Computed values

At the HSE06 on r2SCAN geometries level, an In atom (neighbours O at 2.06, 2.16 and 2.20 Å; H at 1.70 Å; nearest metal Zn at 3.02 Å; 1.7 Å from the defect) at an O vacancy holding two H (charge 0; as two H on metals; the missing O was bonded to 3 In and 1 Ga; nearest metals Ga at 1.8 Å, In at 2.3 Å, In at 2.7 Å, In at 2.7 Å and In at 3.4 Å) in amorphous phase of In-Ga-Zn-O with 3:1:1 cation stoichiometry (remark: such values missed their lab check, which had only other elements; a learned potential made the glass) shows a quadrupole coupling C_Q of ¹¹⁵In of -383 MHz and a field-gradient asymmetry η of 0.28.
According to r²SCAN, interstitial H at the C core of the Frank partial of vacancy type in hexagonal SiC in #186 (4H polytype, b = 1/4[0001], ξ along ⟨11-20⟩, faulted (0001) plane, lowest-energy core among those searched, 12.3 Å line length per defect) has a distance from H to its nearest atom (in the bulk, charge +1) of 1.11 Å and a Löwdin charge of H (in the bulk, charge +1) of 0.26 e.